Crystal	Space group	Case	Method	Remark	Surface energy [J m⁻²]
Mo3N4(100)	Pm-3m, cubic	-	PBEsol	-	1.03
LuRh2Pb(210)	Fm-3m, cubic	-	PBEsol	-	1.39
Rb(As4O6)(BF4)	F-43m, cubic	(211) facet	r2SCAN	perhaps lowered by a distortion	0.08
Hf4ReMnIr2	R-3m	(10-11) surface, no spin	r2SCAN	-	2.75
Sr-åkermanite (Sr2MgSi2O7)	P-421m	(101) surface	r2SCAN	-	1.07
InAlN2	Pna21	(100) surface	r2SCAN+rVV10	-	2.05
trilithium vanadate(111)	I-42m, tetragonal	-	r2SCAN+rVV10	-	1.06
KPt4Ge12(310)	Im-3, cubic	-	r2SCAN	perhaps lowered by a distortion	0.84
Ca3Sc8Ga3S16(0001)	R-3m, rhombohedral	-	r2SCAN+rVV10	-	0.19
AgAu5(01-12)	R32, rhombohedral	-	r2SCAN	-	1.04
Zr3Ni6Al2(10-13)	P-6m2, hexagonal	treated as non-magnetic	r2SCAN	-	1.92
ZrFe3	R-3m	(11-26) surface	r2SCAN	-	2.39
CsRh4Ge3(001)	P4/mmm, tetragonal	-	PBEsol	-	0.32
ZnGa7Al7PbAs16(001)	C2, monoclinic	-	r2SCAN	-	0.79
CuAu-ordered GaAlAs2(001)	-	-	r2SCAN	-	0.95
Li7BiS2(102)	I4/mmm, tetragonal	-	r2SCAN+rVV10	may be polar	0.58
Ta36AuSi17C18(0001)	P-6m2, hexagonal	-	r2SCAN	-	2.37
CaIrZn(001)	Cmcm, orthorhombic	-	r2SCAN	-	1.14
chalcopyrite MgSnP2(100)	-	-	r2SCAN	-	0.86
GaAl3Te5(10-10)	R32, rhombohedral	-	r2SCAN+rVV10	-	0.30
La8Ta6SiTeO32(111)	P1, triclinic	-	r2SCAN	-	1.03
Ba3SrSi2	P21/m	(100) surface	PBEsol	-	0.50
La17GdCu6O36(100)	C2/m, monoclinic	-	r2SCAN+U	may be polar	1.31
spinel zinc iron oxide(310)	Fd-3m, cubic	-	r2SCAN+U	-	1.44
Sc2In2N(0001)	R-3m, rhombohedral	-	r2SCAN	-	0.72
Li10Mg(PO4)4(012)	Pm, monoclinic	-	r2SCAN	-	0.71
MgZrRu2(310)	Fm-3m, cubic	-	r2SCAN	-	2.05
Al3GeP2(102)	I-4m2, tetragonal	-	r2SCAN	-	0.96
NiMnAl2O6(0001)	R3, rhombohedral	-	r2SCAN+U	may be polar	1.72
GeNbSe(001)	C2/m, monoclinic	-	r2SCAN+rVV10	-	0.54
CsCuAu4(201)	Cmmm, orthorhombic	-	r2SCAN	-	0.53
ZrVNi4	F-43m	(311) surface	r2SCAN	-	2.40